DFT results

PBE+D3(BJ) predicts that AlB3N4 (Pmm2, orthorhombic) has a lattice parameter a of 2.640 Å, a unit-cell edge length b of 6.383 Å, a unit cell dimension c of 4.706 Å, a ρ_calc of 2.417 g/cm^3, a mean NN distance of 1.500 Å and a shortest center-to-vertex distance in the N coordination polyhedron of 1.367 Å.